DFT results

| Formula | Space group | System | Method | Remark | Result |
|---|---|---|---|---|---|
| In3BiSe6 | P21/m, No. 11 | (0 1 0)-oriented surface, d_slab = 4.1 Å | HSE12 | - | electron affinity χ 3.9 eV |
| Ta3NbN4 | Imm2 | - | PET-MAD-S 1.6 (machine-learned potential) | - | atomic volume 11 Å3/atom |
| TiAl3-type Pd3V | - | Au substituting for Pd (Au(Pd)) (site 1 of 2), 1 in every 24 substituted | PBEsol | doubtful | DOS near E_F (about ±0.4 eV) 0.839 states/eV per atom; near-E_F spin polarization 11.35 %; total magnetic moment per cell 2.015 μB; largest local magnetic moment (spin contribution) 0.936 μB |
| AlSiP3 | Pnma, No. 62 | (1 0 0)-oriented surface, d_slab = 11.7 Å | HSE06 | doubtful: the cells may differ in a second way, such as a distortion that only some of them made, so their differences needn't come from the stated change | calculated bandgap 0.7 eV |
| SnS2 | R-3m, No. 166 | Ca substituting for Sn (CaSn) (site 2 of 2), 1 in every 12 substituted | r²SCAN+D3(BJ) | - | total magnetic moment per cell 2 μB |
| NbWO5 | P4/nmm | - | WC | - | enthalpy of formation -2.4 eV/atom |
| ZnCa2NAs | P4/mmm, No. 123 | - | WC | - | DOS near E_F (about ±0.4 eV) 0.107 states/eV per atom |
| Pb2MgI6 | C2/m, No. 12 | sheet, number of layers: 1 | vdW-DF-C09 | doubtful: it includes the strain energy of another functional's geometry | enthalpy of formation -1.1 eV/atom |